Computed values

According to r2SCAN, tetragonal Au$_{2}$Ta in I4/mmm, No. 139 has a formation energy of -0.10 eV per atom.
At the r2SCAN+rVV10 level, monoclinic Au$_{2}$Co$_{2}$Se$_{5}$ in P2/m, No. 10 shows a magnetic moment of 0.00 μB per atom.
At the RPBE against the same structure relaxed again level, chalcopyrite BeCN$_{2}$ in I-42d, No. 122 (compare: structure) shows an energy in RPBE above the lower structure in its try's report of 164 meV per atom.
At the r2SCAN level, tetragonal Co$_{4}$Fe$_{3}$(112) in I4/mmm, No. 139 shows a surface energy of 2.88 J/m².
According to r2SCAN+rVV10, Ti3PtP2 in Pm has a largest atomic moment of 0.57 μB, a magnetisation of 0.02 T, a size of the spin polarisation at Fermi level of 3 % and a lead of parallel spins over the best other order of -4 meV per magnetic atom.
According to PBEsol, orthorhombic CrMoC$_{2}$ in Pmm2, No. 25 has a shear modulus of 250 GPa and a Young's modulus of 611 GPa.
At the r2SCAN+rVV10 level, the (100) surface of Na2BaSnTe4 in I-42m shows a surface energy of 0.35 J/m².
According to r2SCAN+rVV10, monoclinic TaAgSb$_{2}$Te$_{6}$ in Cm, No. 8 has a volume of 29.7 Å³ per atom.
According to r2SCAN+rVV10, monoclinic Pd$_{3}$RuP$_{5}$ in C2/c, No. 15 has a magnetic moment of 0.00 μB per atom.
At the r2SCAN level, orthorhombic Bi$_{2}$Au$_{3}$Cs$_{3}$ in Ibam, No. 72 shows a magnetic moment of 0.00 μB per atom.
According to the RPA on formation and cohesion (on r2SCAN's orbitals), Ti2NiB3 in R-3m (remark: from hcp Ti) has a formation energy by the RPA of -0.74 eV per atom.
At the PBEsol level, KNbMoO6 in P4bm shows a computed least direct gap of 0.45 eV.